Computed values

Compound  Space group  Case  Functional  Distance between Cl and its nearest neighbor Ge in the +1 charge state [Å]  off-centre displacement of the Cl atom at charge +1 [Å]  Distance between Cl and its nearest neighbor Ge in the 0 charge state [Å]  off-centre displacement of the Cl atom at charge 0 [Å]  Distance between Cl and its nearest neighbor Ge in the -1 charge state [Å]  off-centre displacement of the Cl atom at charge -1 [Å]
cristobalite-like germanium diselenide  I-42d, tetragonal  selenium-site chlorine (Cl(Se))  DD-RSH-CAM  2.39  0.35  2.18  0.55  2.15  0.95